Computed values

crystal & space group & case & functional & cell spin magnetic moment [Bohr magnetons] & max. atomic spin moment m$_{s}$ [Bohr magnetons] \\
\hline
CrGaO3 & R3c & neutral O vacancy, 40-atom cell & PBEsol & 24 & 2.903 \\